Computed values

r2SCAN with HSE06 band edges gives interstitial Na in monoclinic ZrO2 [P21/c] (remark: a lower state may be missing; a further charge may be stable) a most positive stable charge of 1 e and a lower end of the stable charge-state range of 0.00 e. r2SCAN with HSE06 band edges predicts that a Na substitutional on B in Al7BN8 [Cm, #8] (chemically ordered alloy) (remark: a further charge may be stable) has a most positive stable charge of -1 e and a lower end of the stable charge-state range of -2 e.